First-principles data

* YCuGa₂Al₄ (P4/mmm, No. 123): SCAN+rVV10 average volume per atom 17.4 Å3/atom
* Ba₂Al₂O₅ (C2/m, No. 12): AM05 electron band mass 0.78 m_0
* Ba2Al4Si3Ge (P-4m2): PBEsol+D3 E_f -0.32 eV/atom
* Y₄GePTe₂ (P2/m, No. 10): HSE06 transverse acoustic velocity vT in polycrystalline form 2.899 km/s, elastic-constant Debye temperature TD 320.4 K
* MnPt₂Ni₂ (C2/m, No. 12): HSE06 net magnetic moment μ 1.38 μB/atom
* Zr₂SnS₃Se₃ (P3m1, No. 156): rVV10 E_f -1.11 eV/atom
* Sr₂CdO₃ (Immm, No. 71): r2SCAN a-axis lattice constant 3.536 angstrom, unit cell dimension b 5.059 angstrom, lattice parameter c 10.51 angstrom, density 5.928 g cm⁻³, average nearest-neighbor distance 2.443 angstrom
* Ag₇Sn (Fm3̄m, No. 225), +1.5% biaxial strain in the (111) plane: HSE06 N(E) within ~0.2 eV of EF 0.265 states/eV per atom, E_strained − E_unstrained 3.432 meV atom⁻¹, average in-plane normal stress (+ tensile, − compressive) 1.932 GPa